compound; symmetry; case; functional; remark; result
orthorhombic PtPdAl; Pnma; Hg_Al center, 1/8 substitution; r2SCAN+SOC; -; density of states within about 0.4 eV of the Fermi energy 0.343 states/eV per atom
rhombohedral Y2MnSnO6; R3; Pb_Y center (site 2 of 2), 1/8 substitution; DD-RSH-CAM; -; "theoretical maximum gap around the Fermi energy 3.482 eV; theoretical occupied-unoccupied gap 0.727 eV; net spin magnetic moment per cell 21 μ_B; largest single-site spin moment (m_max) 4.481 μ_B"
PtPdTe3Se; P3m1; sheet, 1 layer; MS-B86bl; doubtful; work function 5.00 eV
CsSrF3; P4/mbm; neutral Cs-on-Sr antisite, 40-atom cell; BLYP; -; "net spin magnetic moment per cell 1 μ_B; largest single-site spin moment (m_max) 0.166 μ_B"
monoclinic CoNi3Cu10; C2; -; r2SCAN meta-GGA; -; theoretical VBM–CBM gap 0.00 eV
cubic Cs2TiF6 (caesium hexafluorotitanate); Fm-3m; vanadium-on-Ti substitution, 1/4 substitution; r2SCAN+D3(BJ); -; "net spin magnetic moment per cell 1 μ_B; largest single-site spin moment (m_max) 0.867 μ_B"
SnGeO3; R-3; sheet, 1 layer; r2SCAN+rVV10; -; electron effective mass m* 0.92 m₀
α-lithium iridate (0 1 0); -; 8.4 Å thick film; HSE06 hybrid DFT; doubtful: this k-mesh is coarse for a metal; CBM depth below vacuum 5.00 eV
orthorhombic Al3Ga3As2Sb4; C222; -; HSE06 hybrid DFT; -; E_form 0.02 eV atom⁻¹
tetragonal Hf3Mn2Fe (1 0 1); P4/mmm; 11.8 Å thick film; r2SCAN meta-GGA; doubtful: it includes the strain energy of another functional's geometry; γ_surf 1.95 J/m2
orthorhombic Ag2CuAl2; Imm2; Ag_Al^{0} center (next to 2 Ag, 6 Al and 4 Cu), 35 atoms per supercell, pure elements as reference; DFT (PBEsol); doubtful; formation enthalpy 0.32 eV
rhombohedral Sr3MgY3S8; R-3m; C_i^{0} center, 30 atoms/cell; HSE12s; -; density of states within about 0.4 eV of the Fermi energy 0.099 states/eV per atom
B-Ta2O5; C2/c; (001) surface, 5.4 Å film; DFT (PBEsol); -; E_vac − E_VBM 7.50 eV
rhombohedral CoAg2Al2; R3m; -; EAM (force field); -; B_0 120 GPa
RhCu5; -; (010)-oriented film, film thickness ~7 Å; HSE06 hybrid DFT; -; theoretical VBM–CBM gap 0.00 eV
monoclinic Y5Nb2O12; C2/m; -; DFT (PBEsol); -; volume 13.2 Å³ per atom
rhombohedral PtAu3 (11-20); R-3m; 4.3 Å thick film; DFT-LDA; doubtful: it includes the strain energy of another functional's geometry; γ_surf 2.06 J/m2
cubic V4SbSe8 (0 0 1); F-43m; 10.2 Å thick film; r2SCAN meta-GGA; -; theoretical VBM–CBM gap 0.00 eV
rhombohedral Ti2WNb2C5; R3m; Sn_Nb center (site 2 of 2), 1/8 substitution; PET-MAD-S 1.6 (machine-learned potential); -; substitution energy 4.83 eV
Ga7BAs4Sb4; Amm2; S substituting for As (site 1 of 3), 1 in 8; SevenNet-0 (machine-learned potential); -; substitution energy -0.32 eV
CaPS3; -; V_P^{0} center in a sheet, 40 atoms/cell; r2SCAN+D3(BJ)-ATM; -; "net spin magnetic moment per cell 1 μ_B; largest single-site spin moment (m_max) 0.187 μ_B"
monoclinic K2H2FeOF5; C2/c; -; HSE06 hybrid DFT; -; "theoretical maximum gap around the Fermi energy 5.056 eV; theoretical occupied-unoccupied gap 5.056 eV; largest single-site spin moment (m_max) 4.243 μ_B"
Sc3PdO; -; (100) film, about 9 Å thick (on the ordered crystal's own axes); HSE06 hybrid DFT; -; density of states within about 0.2 eV of the Fermi energy 0.544 states/eV per atom
hexagonal YScCSe; P63mc; -; r2SCAN+SOC; -; density of states within about 0.4 eV of the Fermi energy 0.056 states/eV per atom